Computed values

α-Y2TiO5 by PBE0 => volume 13.3 Å³/atom
BaPd2Zn3 [Cmcm], (110) surface by DFT-r2SCAN (remark: on the Ba side of (110), S next to Ba, H to Pd) => barrier to splitting adsorbed H2S in r2SCAN 0.01 eV, energy of H2S's fragments side by side in r2SCAN -2.16 eV, transition-state energy for splitting H2S in r2SCAN -0.738 eV
Sn4Te3S [P2/c] by DFT-HSE06 => computed least direct gap 0.19 eV, computed band gap with spin-orbit coupling 0.10 eV
SrAgP [P63/mmc] by an optimally tuned hybrid (PBE-based) => tuned share of exact exchange at short range 19.2 %, spread of the Wannier function that it's tuned on 3.65 Å²